Calculated properties

| compound | space group | method | shear sound speed (polycrystalline) [km/s] | θ_D from the mean sound velocity [K] |
|---|---|---|---|---|
| ordered Hf₀.₅Ti₀.₅Si | C2 | PBEsol | 3.602 | 475.5 |
| Ir₄CuPd₃ | C222 | PET-OMat-S (machine-learned potential) | 2.446 | 335.6 |
| CsZnBr₃ | C2/m | PBEsol | 0.992 | 101.0 |
| La₂Pd₃PtAgGa₃ | Cm | PET-OMat-S (machine-learned potential) | 1.202 | 149.2 |
| Cs₂K₃NaI₆ | Cm | MACE-MPA-0 (machine-learned potential) | 1.222 | 111.7 |
| ordered Zn₀.₅Cd₀.₃Hg₀.₂Se₀.₂Te₀.₈ | Pm | Stillinger-Weber (force field) | 1.823 | 196.2 |
| V₃WRh₈ | C2/m | PET-MAD-S 1.6 (machine-learned potential) | 2.697 | 375.2 |
| ordered Ba₀.₅Sr₀.₅Cu₃O₄ | Immm | MACE-MPA-0 (machine-learned potential) | 2.664 | 360.4 |
| Mg8NiPd5Cu2 | P2/m | MACE-MPA-0 (machine-learned potential) | 2.284 | 303.8 |
| ordered NaCdAs₀.₂₅P₀.₇₅ | P4̄3m | PET-MAD-S 1.6 (machine-learned potential) | 2.575 | 303.8 |
| Cu₃AgZn₂Zr₂Se₈ | C2 | PET-OMat-S (machine-learned potential) | 1.583 | 183.8 |
| LaUW₂B₈ | Amm2 | PET-OMat-S (machine-learned potential) | 4.092 | 603.8 |